{"compound": "bare Cu(111)", "system": "surface Cu atom (bonded to 9 Cu, and to I of the adsorbate; level with the adsorbate-free surface's top heavy atom; one of 6 alike) beside reacted BI3 (split into BI (on Cu) and 2 × I (on Cu)), coverage 1.14 per nm²", "method": "r²SCAN ΔSCF on r²SCAN+rVV10 geometries", "remark": "its lab check passed, but had no case like this; other products may be lower", "core-level Cu 2p3/2 binding energy (from the Fermi level, calibrated to one measured line) [eV]": 932.68, "core-level Cu 2p3/2 binding-energy shift (relative to the substrate's own line) [eV]": -0.12, "initial-state part of the Cu 2p3/2 shift (relative to the substrate's own line) [eV]": -0.23, "final-state (screening) part of the Cu 2p3/2 shift (relative to the substrate's own line) [eV]": 0.11}